Simulation summary

Crystal, Case, Theory, Remark, ETS relative to the separated reactants [eV], Activation energy from the adsorbed state [eV], E(adsorbed products) − E(separated reactants) [eV], net reaction energy with reactants and products at infinite separation [eV]
"methylated amorphous SiO2 (a model of SiOCH), with 2.8 Si-CH3 and 1.4 OH per nm²", "reaction O-H* + MoO2Cl2 → O-MoO2Cl* + HCl at a full inhibitor layer of acetylacetone (enol) (bound by Hacac + OH* → C5H7O2* + H2O; 0.7 per nm²), 1.45 nm² cell", optB88-vdW//r²SCAN+rVV10, not checked against measurements; one patch of a glass that a learned potential made; the slab may have a lower form, 1.27, 1.89, 0.18, 0.68